Calculated properties

crystal & space group & case & functional & surface energy per unit area [J m-2] \\
\hline
magnesium pyrosulfate & P-1, No. 2 & (101) surface plane & r²SCAN & 0.3 \\